First-principles data

r²SCAN predicts that rhombohedral Cu15O8 [R-3m, rhombohedral] has a B0 of 80 GPa.